Within r2SCAN, Sr substituting for Ba in Ba2H3NO6 [P-62m] (1 in 4) is found to have a lattice constant a of 6.858 Å, a lattice constant c of 3.738 Å, a mean distance from the doped site to its 15 nearest neighbours of 2.816 Å and a change in volume per atom of -3.765 %. Within PBEsol, the (100) surface of Si5C [I-4m2] (5.4 Å film, hydrogen-capped) is found to have an ionization energy of 4.09 eV. Within r2SCAN, ordered BePbAs<sub>0.5</sub>P<sub>1.5</sub> [R3m, rhombohedral] is found to have an energy of formation of 0.01 eV/atom. Within HSE06@PBE, S<sub>2</sub>SeZn<sub>3</sub>(100) [Imm2, orthorhombic] (3.8-Å-thick slab) is found to have a calculated smallest direct gap of 3.899 eV. ordered GeS<sub>0.5</sub>Te<sub>0.5</sub>(010) [Cm, monoclinic] (8.1-Å-thick slab) was studied in LDA, where its electron affinity equals 4.29 eV. Within MACE-MPA-0 (machine-learned potential), B<sub>2</sub>MgO<sub>6</sub>Ti [R-3, rhombohedral] is found to have an elastic constant C44 of 61.95 GPa and a Poisson's ratio (Hill average) of 0.258. rock-salt indium arsenide(001) (11.3-Å-thick slab) was studied in PET-MAD-S 1.6 (machine-learned potential), where its surface energy equals 0.40 J/m2. In experiments on InAs (F-43m), the surface energy is 0.43 J/m² (single crystal, (110) face, indentation). Neutral H in an interstitial position (H<sub>i</sub>) in Nb<sub>5</sub>Te<sub>4</sub> (niobium telluride) [I4/m, tetragonal] (Nb-rich limit, 27-atom supercell) was studied in PBEsol, where its defect formation energy equals -0.18 eV. Within r2SCAN, a neutral Se antisite on the S site (Se<sub>S</sub>) (site 3 of 5) in a sheet of S<sub>7</sub>SeSn<sub>3</sub>Ti (supercell size: 36 atoms) is found to have a height between the outermost atoms of 3.111 Å, a mean outward shift of the defect site's first shell of neighbours of 0.005 Å and a largest shift of a host atom of 0.037 Å. Within SevenNet-0 (machine-learned potential), Cs3Mg3BrCl8 [Cm] is found to have a transverse speed of sound in a polycrystal of 1.669 km/s and an elastic Debye temperature of 180.0 K. Within MACE-MPA-0+D3(BJ) (machine-learned potential), a neutral H interstitial in K4NaCl5 [I4/m] (30-atom cell, from the pure elements) is found to have a defect formation energy of 1.80 eV. Within PBE+D3(BJ), a N atom occupying an O lattice site (N<sub>O</sub>) in aluminum oxychloride (AlOCl) [Pmmn, orthorhombic] (on 1 of 8 sublattice sites) is found to have a net spin moment of the cell of 0.998 μB and a largest spin moment on one atom of 0.460 μB.